Calculated properties

Ti3RuIr2 (space group P4/mmm), 99Ru Mössbauer spectrum / r²SCAN / isomer shift (IS) at the Ru site relative to Ru metal: 0.11 mm/s / ruthenium nuclear quadrupole coupling e²Qq: 0.65 mm/s / ruthenium electric field gradient (V_zz): 8.34 ×10²¹ V/m² / asymmetry parameter η of the Ru EFG tensor: 0.00
RuSrSb2 (space group #129), 99Ru Mössbauer spectrum / r2SCAN+rVV10 / isomer shift (IS) at the Ru site relative to Ru metal: -0.59 mm/s / ruthenium nuclear quadrupole coupling e²Qq: 0.21 mm/s / ruthenium electric field gradient (V_zz): 2.75 ×10²¹ V/m² / asymmetry parameter η of the Ru EFG tensor: 0.00
GaNbRu2 (space group #123), 99Ru Mössbauer spectrum / r²SCAN / isomer shift (IS) at the Ru site relative to Ru metal: -0.29 mm/s / ruthenium nuclear quadrupole coupling e²Qq: -0.49 mm/s / ruthenium electric field gradient (V_zz): -6.38 ×10²¹ V/m² / asymmetry parameter η of the Ru EFG tensor: 0.00
Rh2RuTa3 (space group #74), 99Ru Mössbauer spectrum / r²SCAN / isomer shift (IS) at the Ru site relative to Ru metal: 0.07 mm/s / ruthenium nuclear quadrupole coupling e²Qq: 0.03 mm/s / ruthenium electric field gradient (V_zz): 0.33 ×10²¹ V/m² / asymmetry parameter η of the Ru EFG tensor: 0.97
La6Ru2Sn (space group C2/m), 99Ru Mössbauer spectrum / r²SCAN / isomer shift (IS) at the Ru site relative to Ru metal: 0.03 mm/s / ruthenium nuclear quadrupole coupling e²Qq: 0.88 mm/s / ruthenium electric field gradient (V_zz): 11.4 ×10²¹ V/m² / asymmetry parameter η of the Ru EFG tensor: 0.33
SnPtRuMg (space group #47), 99Ru Mössbauer spectrum / r²SCAN / isomer shift (IS) at the Ru site relative to Ru metal: -0.76 mm/s / ruthenium nuclear quadrupole coupling e²Qq: 0.36 mm/s / ruthenium electric field gradient (V_zz): 4.69 ×10²¹ V/m² / asymmetry parameter η of the Ru EFG tensor: 0.74
Sr6RuIr2O12 (space group C2/m), 99Ru Mössbauer spectrum / r²SCAN / isomer shift (IS) at the Ru site relative to Ru metal: -0.25 mm/s / ruthenium nuclear quadrupole coupling e²Qq: -0.29 mm/s / ruthenium electric field gradient (V_zz): -3.76 ×10²¹ V/m² / asymmetry parameter η of the Ru EFG tensor: 0.01
RuSbAs (space group #14), 99Ru Mössbauer spectrum / r²SCAN / isomer shift (IS) at the Ru site relative to Ru metal: -0.50 mm/s / ruthenium nuclear quadrupole coupling e²Qq: 1.10 mm/s / ruthenium electric field gradient (V_zz): 14.2 ×10²¹ V/m² / asymmetry parameter η of the Ru EFG tensor: 0.82
RuTaAs (space group #216), 99Ru Mössbauer spectrum / r²SCAN / isomer shift (IS) at the Ru site relative to Ru metal: -0.19 mm/s / ruthenium nuclear quadrupole coupling e²Qq: 0.00 mm/s
Zn4RuY2 (space group #129), 99Ru Mössbauer spectrum / r²SCAN / isomer shift (IS) at the Ru site relative to Ru metal: -0.44 mm/s / ruthenium nuclear quadrupole coupling e²Qq: 1.11 mm/s / ruthenium electric field gradient (V_zz): 14.4 ×10²¹ V/m² / asymmetry parameter η of the Ru EFG tensor: 0.00
IrRu2La5 (space group #140), 99Ru Mössbauer spectrum / r²SCAN / isomer shift (IS) at the Ru site relative to Ru metal: 0.16 mm/s / ruthenium nuclear quadrupole coupling e²Qq: -0.57 mm/s / ruthenium electric field gradient (V_zz): -7.31 ×10²¹ V/m² / asymmetry parameter η of the Ru EFG tensor: 0.23
RuMn2Cr (space group #123), 99Ru Mössbauer spectrum / r²SCAN / isomer shift (IS) at the Ru site relative to Ru metal: -0.14 mm/s / ruthenium nuclear quadrupole coupling e²Qq: -0.04 mm/s / ruthenium electric field gradient (V_zz): -0.46 ×10²¹ V/m² / asymmetry parameter η of the Ru EFG tensor: 0.00
Ru2Nd3Ge2 (space group #57), 99Ru Mössbauer spectrum / r²SCAN / isomer shift (IS) at the Ru site relative to Ru metal: -0.22 mm/s / ruthenium nuclear quadrupole coupling e²Qq: 1.20 mm/s / ruthenium electric field gradient (V_zz): 15.5 ×10²¹ V/m² / asymmetry parameter η of the Ru EFG tensor: 0.45
Rh3Ru2FeSc2B2 (space group #55), 99Ru Mössbauer spectrum / r²SCAN / isomer shift (IS) at the Ru site relative to Ru metal: -0.19 mm/s / ruthenium nuclear quadrupole coupling e²Qq: -0.35 mm/s / ruthenium electric field gradient (V_zz): -4.46 ×10²¹ V/m² / asymmetry parameter η of the Ru EFG tensor: 0.82
BaRuO5 (space group R-3c), 99Ru Mössbauer spectrum / r²SCAN / isomer shift (IS) at the Ru site relative to Ru metal: 0.96 mm/s / ruthenium nuclear quadrupole coupling e²Qq: -1.47 mm/s / ruthenium electric field gradient (V_zz): -18.9 ×10²¹ V/m² / asymmetry parameter η of the Ru EFG tensor: 0.01
RuMnLaSrO6 (space group #7), 99Ru Mössbauer spectrum / r²SCAN / isomer shift (IS) at the Ru site relative to Ru metal: -0.06 mm/s / ruthenium nuclear quadrupole coupling e²Qq: 0.14 mm/s / ruthenium electric field gradient (V_zz): 1.78 ×10²¹ V/m² / asymmetry parameter η of the Ru EFG tensor: 0.58